Computed values

adsorbed NH₂NH on Rh(111) with preadsorbed F at 9.9 atoms/nm² (1.01 nm² of surface per periodic cell) was studied in rev-vdW-DF2, where its shortest adsorbate-to-substrate N–Rh bond distance equals 2.05 Å, its d_N–H of the adsorbed species equals 1.04 Å and its intramolecular N–N bond length of the adsorbed species equals 1.42 Å.